Computed values

Ru₂B in Pnnm, orthorhombic
functional: HSE06
total magnetic moment per atom: 0.32 μB per atom

CsAuAl₂Te₄ in C2/c, monoclinic
functional: r2SCAN
mass per unit volume: 4.61 g/cm3
energy relative to competing phases: 70 meV atom⁻¹
cohesive energy (E_coh): 3.18 eV atom⁻¹

B-ditantalum pentoxide
functional: r2SCANh, of the electrons alone, at long wavelengths
birefringence: 0.173
refractive index: 2.204
measured: Ta2O5 (phase not stated): refractive index = 2.28 (at 400 nm)

Zr₂N₂Te in P6₃/mmc, hexagonal
functional: HSE06
mass per unit volume: 6.81 g/cm3
energy relative to competing phases: -58 meV atom⁻¹

Zr₂(BO₄)(PO₄) in I4̄m2, tetragonal
functional: r2SCAN
V/N: 10.2 Å³ per atom

Mg₂NbO₂F₃ in P2/m, monoclinic
functional: HSE06
calculated band-gap energy: 2.21 eV

CrTeSe in P3m1
functional: r2SCAN+rVV10
V/N: 23.4 Å³ per atom

Cs4Sn2Br3Cl9 in P4mm
functional: r2SCAN
mass per unit volume: 3.68 g/cm3
energy relative to competing phases: 3 meV atom⁻¹
cohesive energy (E_coh): 3.09 eV atom⁻¹